Computed values

With PET-OMat-S (machine-learned potential), we obtain for PbCdSnSe3 (Cm) an E_f of -0.48 eV per atom.
Calculations on a sheet of AgSb2AlSe5 (P3m1) (2 layers) with r²SCAN+rVV10 (remark: doubtful) yield an electron work function of 3.89 eV.
With LDA, we obtain for the (100) surface of Sr2HfSnO6 (I4/m) (5.6 Å thick film) an avg. NN distance rNN of 2.061 Å, a slab thickness between the outermost nuclei of 4.825 Å and a shortest interatomic distance of 1.892 Å.
With PBE, we obtain for the (110) surface of rock-salt HfN (Fm-3m) (4.8 Å film) an electron work function of 3.58 eV. In experiments on HfN (Fm-3m), the work function is 3.7 eV.
Calculations on MoSeTe (Pmn21) with r2SCAN (remark: doubtful: it includes the strain energy of another functional's geometry) yield an E_f of -0.41 eV per atom.
Calculations on the (110) surface of ScTaGe4 (F222) (8.8 Å thick film) with WC yield a theoretical band gap of 0.00 eV.
With PBE+D3(BJ), we obtain for SnGeSi6O16 (C2) (remark: doubtful: it includes the strain energy of another functional's geometry) an excess enthalpy over a mechanical mixture of C2 GeSi3O8 and C2 SnSi3O8 of 2.188 meV per atom.
With PBE, we obtain for the (111) surface of gamma′-TiCo3 (8.2 Å thick film) a density of states within about 0.2 eV of the Fermi energy of 1.030 states/eV per atom, a spin polarization near the Fermi level of -52.09 % and a max. atomic spin moment ms of 1.301 μB.